Calculated properties

HSE06 hybrid DFT gives orthorhombic Mg7PbGe4 (space group Imm2, #44) (middle dopant pair) (remark: doubtful: it includes the strain energy of another functional's geometry) an energy of the pair relative to the two isolated defects of -0.588 eV.
r2SCAN meta-GGA gives triclinic TaIrRhCo (space group P-1, #2) a volume per atom of 13.7 Å³ per atom.
HSE06 hybrid DFT gives a (010)-oriented surface of double perovskite Sc2MnNiO6 (10.7 Å slab) (remark: not the ground state) a net magnetization of 0.50 μB per atom.
vdW-DF3-opt1 gives the (110) surface of Ag2TeS (space group Cmc21) (4.1 Å film) a calculated min. direct gap of 1.716 eV.
DFT (PBEsol) predicts that monoclinic SrCaU2O8 (space group P2/m, #10) has a total (electronic + ionic) dielectric constant of 20.1.
MACE-MPA-0 (machine-learned potential) gives Ge_In (site 1 of 4) in orthorhombic ordered InP0.875As0.125 (space group Pmmm, #47) (substitution level 1/16) a substitutional energy of 0.25 eV.
DFT (PBEsol) gives the (010) surface of Sc4S5Se (space group C2/m) (5.5 Å film) an E_vac − E_VBM of 5.15 eV.
LAK gives Nb_Al in MoSi2-type Cr2Al (substitution level 1/9) a density of electronic states g(E) within roughly 0.4 eV on either side of the Fermi level of 0.657 states/eV per atom.